Calculated properties

Crystal; Space group; Case; Method; Remark; Result
KFeSSe; P2; neutral Fe vacancy (site 2 of 2), 48-atom cell; SCAN+rVV10; -; "net spin magnetic moment per cell 4.001 μB; largest local magnetic moment (spin contribution) 3.390 μB"
Mo2 S8 Ti1 W1; Pmm2; scandium incorporated on the molybdenum sublattice (site 2 of 2), 1 of 4 replaced; r²SCAN+D3(BJ)-ATM; -; electronic DOS in a window of about ±0.4 eV centered on the Fermi energy 0.249 states/eV per atom
ZrTi2GeO8; Cmm2; -; MACE-MPA-0+D3(BJ) (machine-learned potential); -; mean atomic volume 10.9 Å^3/atom
Ag2 Ba3 Sn2; C2/m; -; MACE-MPA-0 (machine-learned potential); without LO-TO splitting; highest Γ-point phonon frequency 118 1/cm
Rb2VCl3F; Immm; (100) surface, 8.4 Å film; AM05; not the ground state; magnetic moment 0.43 μB per atom
S8 Sn3 Ta1; P2/m; -; r²SCAN+rVV10; -; electronic DOS in a window of about ±0.4 eV centered on the Fermi energy 0.169 states/eV per atom
hexagonal Gd2O2S; P-3m1; (10-11) surface, 8.9 Å film; HISS; -; magnetic moment 2.80 μB per atom
Cu1 Hf1 Ir1 Sc1 (1 1 0); F-43m; slab thickness = 11.4 Å; SevenNet-0 (machine-learned potential); -; surface energy γ 1.18 J m-2
Au1 Ca2 Cu3 Ge4; P-4m2; indium incorporated on the gold sublattice, 1 of 4 replaced; DFT-HSE06; -; electronic DOS in a window of about ±0.4 eV centered on the Fermi energy 0.312 states/eV per atom
Ag1 As1 Cu1 O4; I-4; -; BEEF-vdW; -; largest local magnetic moment (spin contribution) 0.548 μB
Nb5 P1 Si2; Fmmm; antimony incorporated on the phosphorus sublattice, 1 of 4 replaced; DFT-r2SCAN; -; "a-axis length 9.322 Å; lattice parameter b 9.324 Å; c 11.89 Å; average of the 10 shortest interatomic distances from the doping site 2.873 Å; relative change in volume per atom 2.047 %"
As8 B2 Ga3 In3; Pm; silicon incorporated on the indium sublattice (site 1 of 3), 1 of 6 replaced; r²SCAN+D3(BJ)-ATM; -; calculated HOMO-LUMO energy gap ΔE_HL 0.000 eV
C2 Mo2 Nb1 W1; P2_1; -; r²SCAN+rVV10; -; electronic DOS in a window of about ±0.4 eV centered on the Fermi energy 0.471 states/eV per atom
weberite-type Ag2CoAlF7; -; chlorine incorporated on the fluorine sublattice (next to 2 Co), 1 of 28 replaced; r²SCAN+rVV10; -; "net spin magnetic moment per cell 12 μB; largest local magnetic moment (spin contribution) 2.713 μB"
F6 Na1 Rb2 Tl1; Fm-3m; neutral thallium vacancy, relative to the pure elements, supercell of 40 atoms; DFT-PBEsol; doubtful: the cell's symmetry or starting geometry may have kept it from a lower structure; defect formation energy 10.38 eV
Ga6 Hf1 Sc1; P4/mmm; neutral hafnium on the scandium site, 32-atom supercell; DFT-r2SCAN; -; "average displacement of first-nearest-neighbor atoms away from the defect site 0.009 Å; max. displacement of host atoms 0.009 Å"
Cl1 H1 O1 Th1; R-3m; two-dimensional (2D) nanosheet, 1-layer-thick film; r²SCAN+D3(BJ); -; enthalpy of formation -2.60 eV atom⁻¹
Co5Sb4; I4/m; -; DFT-PBEsol; -; mean atomic volume 16.5 Å^3/atom
Au6 Ni1 Pd1; I4/mmm; -; DFT-PBEsol; -; lowest optical phonon frequency at Γ (imaginary shown as negative) 67.71 1/cm
Cr2 V3 W6; -; (110) thin film, thickness ≈ 8 Å, indices referred to the ordered cell; HISS; -; calculated energy gap 0.00 eV
Ti2MoAu; P4/mmm; (110) surface, 9.1 Å film; r²SCAN+SOC; -; surface energy γ 2.04 J m-2
Hf3NiSi3; C2/m; Ga substituting for Si (next to 7 Hf, 1 Ni and 1 Si), 1 in 18; PET-OMat-S (machine-learned potential); -; energy of substitution 0.73 eV
delta-LiAlO2; -; mercury incorporated on the aluminum sublattice, 1 of 10 replaced; DD-RSH-CAM; -; "calculated maximum bandgap in the neighbourhood of the Fermi energy 4.400 eV; calculated HOMO-LUMO energy gap ΔE_HL 3.136 eV; net spin magnetic moment per cell 1 μB; largest local magnetic moment (spin contribution) 0.260 μB"
Ga1 In1 S1 Se1; Pmn2_1; neutral gallium on the indium site, relative to the pure elements, supercell of 32 atoms; DFT-HSE06; doubtful: it includes the strain energy of another functional's geometry; defect formation energy -0.02 eV
TiMoNi4Si9; Cm; Co substituting for Ni (site 4 of 4), 1 in 12; r²SCAN+rVV10; -; energy of substitution -0.41 eV
4Hb-TaS2; P6_3/mmc; tellurium incorporated on the sulfur sublattice (site 1 of 2), 1 of 24 replaced; rVV10; -; electronic DOS in a window of about ±0.4 eV centered on the Fermi energy 0.545 states/eV per atom
Y6MnAs2; P-62m; -; DFT (LDA); -; "electronic DOS in a window of about ±0.2 eV centered on the Fermi energy 1.082 states/eV per atom; spin polarisation of the electronic states near the Fermi level 9.22 %; largest local magnetic moment (spin contribution) 1.944 μB"
Pd3Se4; R-3m; neutral Se-on-Pd antisite (next to 6 Se), 28-atom cell, Pd-rich; DFT-HSE06; doubtful: it includes the strain energy of another functional's geometry; defect formation energy 2.71 eV
ordered Hf0.5Zr1.5Pd; P4mm; -; MS-PBEl; -; calculated energy gap 0.00 eV
Al2 Ca4 N1 (1 1 0); I4_1/amd; slab thickness = 6.8 Å; PET-OMAD-S (machine-learned potential); -; surface energy γ 0.84 J m-2
durangite (NaAlAsO4F); -; -; N12-SX; -; calculated energy gap 6.23 eV
Ni; -; vanadium at a substitutional site, 1 of 27 replaced; DFT (LDA); doubtful: it includes the strain energy of another functional's geometry; energy of substitution -1.22 eV